Simulation summary

LAK ΔSCF on r²SCAN geometries predicts that an O atom (neighbours Ga at 1.84 Å (which has 4 O), Ga at 1.90 Å (5 O), Ga at 1.91 Å (3 O); 2.96 Å from the defect) at an O vacancy (charge 0; the missing O was bonded to 1 In and 2 Ga; nearest metals Ga at 1.3 Å, Ga at 1.7 Å, In at 2.5 Å, Ga at 3.1 Å and Ga at 3.4 Å) in amorphous indium gallium zinc oxide with an atomic ratio of In:Ga:Zn = 1:4:1 (remark: not checked against measurements; a learned potential made the glass) has a core-level O 1s binding-energy shift (relative to its element's mean in the defect-free film) of 0.27 eV.
HSE06 ΔSCF on r²SCAN+rVV10 geometries predicts that an O atom (in C8H8O2Ru; bonded to C; accepting an H bond from O; one of 2 alike) of the adsorbed product of the step Ru(chd)(CO)3 → Ru(chd)(CO)2* + CO (chd = 1,3-cyclohexadiene) on α-cristobalite SiO$_2$ (101) with silanol number α$_{OH}$ = 4.9 nm⁻² (single silanols) (coverage 0.61 per nm²) (remark: not checked against measurements; the product may have lower forms) has a core-level O 1s binding-energy shift (relative to O bonded to C in gaseous Ru(chd)(CO)3) of -0.99 eV.
HSE06 ΔSCF on r²SCAN+rVV10 geometries predicts that an O atom (bonded to N, and to Hf of the surface) of intact adsorbed N2O on clean monoclinic HfO$_2$($\bar{1}$11) surface (coverage 0.76 per nm²) (remark: not checked against measurements; less sure, as electrons probably drifted into a level that the hole pulls down) has a core-level O 1s binding-energy shift (relative to O bonded to N in gaseous N2O) of -0.57 eV.
PBEsol ΔSCF on HSE06 geometries gives an O atom (bonded to 3 Al at 1.77 to 1.97 Å; 2.8 Å from the defect's centre; 2.6 Å into the amorphous Al2O3 from the interface) at an O vacancy (charge 0; 4.2 Å into the amorphous Al2O3 from the interface) in a stack of amorphous In$_3$GaZn$_2$O$_8$ with an amorphous Al$_2$O$_3$ overlayer (remark: atoms' shifts narrowly missed their lab check; one small model of the interface) a core-level O 1s binding-energy shift (relative to the same atom without the defect) of 1.22 eV, an initial-state part of the O 1s shift (relative to the same atom without the defect) of 1.32 eV and a final-state (screening) part of the O 1s shift (relative to the same atom without the defect) of -0.10 eV.
PBEsol ΔSCF on r²SCAN+rVV10 geometries predicts that an O atom (in ClMoO2; bonded to Mo, and to Ru of the surface; one of 2 alike) of reacted MoO2Cl2 (split into ClMoO2 (on O and Ru) and Cl (on Ru)) on Ru(0001), with a quarter layer of O in hcp hollows (2×2) (coverage 0.99 per nm²) (remark: not checked against measurements; other products may be lower) has a core-level O 1s binding-energy shift (relative to O bonded to Mo in gaseous MoO2Cl2, after adding the adsorbate-free surface's work function) of -3.00 eV.
HSE06 ΔSCF on r²SCAN geometries gives an O atom (neighbours Ga at 1.83 Å (which has 4 O), In at 1.99 Å (4 O), Zn at 2.04 Å (4 O); 2.85 Å from the defect) at an O vacancy (charge 0; the missing O was bonded to 2 In and 1 Zn; nearest metals In at 1.8 Å, Zn at 2.1 Å, In at 2.5 Å, Ga at 3.1 Å and Ga at 3.6 Å) in low-density amorphous structure of InGaZnO$_4$ at 5.24 grams per cubic centimetre (remark: not checked against measurements; a learned potential made the glass) a core-level O 1s binding-energy shift (relative to its element's mean in the defect-free film) of -0.13 eV.
LAK ΔSCF on r²SCAN geometries gives an O atom (neighbours Ga at 2.00 Å (which has 5 O), In at 2.06 Å (4 O), In at 2.27 Å (5 O), In at 2.31 Å (3 O); 2.82 Å from the defect) at an O vacancy holding one H (charge -1; as H on metal; the missing O was bonded to 4 In; nearest metals In at 1.9 Å, In at 2.4 Å, In at 2.7 Å, In at 2.9 Å and In at 3.5 Å) in amorphous indium gallium zinc oxide with an atomic ratio of In:Ga:Zn = 2:1:1 (remark: not checked against measurements; a learned potential made the glass; it may ionize in a larger cell; metals trap two of the electrons, and in HSE06 such forms are almost never as stable as charge +1; without the cell's charged background, about 0.2 eV higher per unit of positive charge) a core-level O 1s binding-energy shift (relative to its element's mean in the defect-free film) of 0.30 eV.
HSE06 ΔSCF on r²SCAN geometries gives an O atom (neighbours In at 2.10 Å (which has 5 O), In at 2.10 Å (5 O), In at 2.10 Å (5 O); 3.16 Å from the defect) at an O vacancy (charge +2; the missing O was bonded to 3 In; nearest metals In at 2.1 Å, In at 2.1 Å, In at 2.3 Å, In at 3.5 Å and In at 3.6 Å) in In$_2$O$_3$ (amorphous) (remark: not checked against measurements; a learned potential made the glass; includes a lasting rearrangement of the glass; without the cell's charged background, about 0.2 eV higher per unit of positive charge) a core-level O 1s binding-energy shift (relative to its element's mean in the defect-free film) of 0.37 eV.